First-principles data

| crystal | symmetry | functional | remark | result |
|---|---|---|---|---|
| Ir₂CaO₆ | P3̄1m, #162 | GGA-PBEsol | doubtful | formation enthalpy -1.3 eV/atom |
| FrK2Au3Bi2 | R-3m | r2SCAN meta-GGA | - | directionally averaged hole effective mass (harmonic mean) 0.312 m_0; shear modulus (VRH average) 9.83 GPa; Hill Young's modulus EH 25.23 GPa; elastic modulus C11 28.40 GPa; elastic modulus C12 12.85 GPa; elastic modulus C13 14.84 GPa |